(100) YPd₅Al₂ surface (space group I4/mmm), film thickness 6.1 Å
functional: PBEsol
remark: doubtful
near-Fermi-level density of states (DOS, window half-width ≈ 0.2 eV): 0.320 states/eV per atom

In₇AlP₇As (space group Pm), Va_P× defect (site 3 of 7), 32-atom supercell
functional: HSE06
remark: doubtful
total spin magnetic moment of the cell: 0.000 μ_B
maximum spin magnetic moment on a single atom: 0.000 μ_B